Computed values

Calculations on oxygen interstitial (O_i) in low-density amorphous InGaZnO4, density 5.24 g/cc (charge -1, with O bonded to Ga at 2.11 Å, In at 2.12 Å) with r²SCAN (remark: a learned potential made the glass; a lower form of another sort isn't counted) yield a net atomic charge of that O from Bader analysis of -0.81 e.